Computed values

Crystal  Space group  Functional  Result
cubic F3 Sc1  Fd-3m  HSE06 hybrid DFT  calculated direct gap E_g^dir 9.48 eV
tetragonal Co2 I2 Se1  I-4m2  HSE06 hybrid DFT  calculated bandgap 2.4 eV
triclinic Cs1 F5 Tl4  P-1  r2SCAN meta-GGA  cohesive energy E_c 3.38 eV atom⁻¹
monoclinic Br2 I1 Si1  C2/m  HSE06 hybrid DFT  calculated bandgap 4.3 eV